We ran rev-vdW-DF2 on BH₃(ads) on Mo(321) with an initial acetylacetonate coverage of 1.8 per nm² (1.67 nm² cell, acac: acetylacetonate) (remark: the layer has a lower arrangement that the search missed) and found that its shortest bond from adsorbate B to surface Mo is 2.35 Å, its shortest bond from adsorbate H to surface Mo is 1.90 Å and its longest B-H bond length within the adsorbate is 1.39 Å.